{"formula": "MgCdO2", "sg": "R-3m", "case": "O vacancy", "xc": "r2SCAN with HSE06 band edges", "remark": "further charges may be stable", "unpaired electron count at charge +2": 0.00, "unpaired electron count at charge +1": 1, "unpaired electron count at charge 0": 0.00}
{"formula": "Li2TiF6", "sg": "P42/mnm", "case": "(110) surface, ending in F over 2 F, from the bulk band edges", "xc": "r²SCAN", "E_vac − E_CBM [eV]": 5.15}
{"formula": "Ge5Se6", "sg": "C2/m", "case": "(001) surface, ending in half a plane of Ge over 3 Se", "xc": "r²SCAN", "displacement of surface germanium atoms away from the middle of the slab [Å]": -0.22}
{"formula": "SiS0.222Se1.778", "sg": "Ibam", "case": "random alloy", "xc": "r2SCAN+rVV10", "ΔEf [eV/atom]": -0.52}
{"formula": "TlZnSm (20-23)", "sg": "P6_3/mmc", "case": "outermost layer a half-occupied layer of Sm, subsurface Zn", "xc": "r²SCAN", "WF [eV]": 3.47}
{"formula": "CrN", "sg": "Immm", "xc": "r²SCAN", "distance between the nearest chromium and nitrogen atoms [Å]": 2.07}
{"formula": "ilmenite-type LiNbO3", "sg": "R-3", "case": "interstitial Li", "xc": "r2SCAN with HSE06 band edges", "remark": "further charges may be stable", "zero-phonon transition energy for hole capture by the q = 0 defect [eV]": 4.59, "relaxation energy for hole capture in charge state 0 [eV]": 1.08, "PL peak position for radiative hole capture by the 0 charge state [eV]": 3.51, "luminescence band width at 300 K for capture of a hole by the defect with charge 0 [eV]": 0.67}
{"formula": "W7Ta (110)", "sg": "Im-3m", "case": "outermost layer TaW3, subsurface 4 W", "xc": "r²SCAN", "WF [eV]": 4.81}